Calculated properties

U3O8 (Cmmm), started as C222
functional: MACE-MPA-0 (machine-learned potential)
ΔH_f: -3.39 eV atom⁻¹
observed: U3O8 (alpha): formation enthalpy -3.3682 eV/atom (298 K)

HfClI3 (P63mc)
functional: HSE06+D3
calculated band gap E_g: 4.13 eV

MgAl2SiO6 (R3)
functional: PBEsol
cell volume per atom: 8.7 Å³ per atom

Cu3K2RbAs2 (R-3m)
functional: r²SCAN
reciprocal of the direction-averaged inverse hole effective mass: 0.827 m₀
Hill shear modulus: 14.12 GPa
aggregate Young's modulus Y (VRH): 36.09 GPa
elastic constant C11: 44.58 GPa
elastic constant C12: 13.84 GPa